Calculated properties

At the DFT-r2SCAN level, Ru-for-Al substitution at the Σ5 (310)[001] symmetric tilt grain boundary in RhAl of CsCl type (most stable solute configuration, Γ = 1/0.84 atoms/nm²) (remark: a lower, rearranged form isn't counted) shows a distance from the Ru solute to the nearest Rh atom of 2.71 Å, a distance from the Ru solute to the nearest Al atom of 2.73 Å, a m_Hirshfeld of the Ru solute of 1.59 μB and a V_Voronoi of the Ru solute of 15.9 Å^3.
According to DFT-r2SCAN, Ru segregant at the coincidence interface between Rh(111) and β-Si3N4(0001) (solute at its lowest-energy site, one per 1.56 nm², with Si3N4 strained 2% and 2% to fit a 25:3 surface-cell match at 30° rotation) (remark: an idealized interface, with no sites tried inside the Si3N4) has a distance from the Ru solute to the nearest Rh atom of 2.62 Å, a QTAIM charge of the Ru solute of 0.26 e, a m_Hirshfeld of the Ru solute of 0.00 μB and a V_Voronoi of the Ru solute of 13.5 Å^3.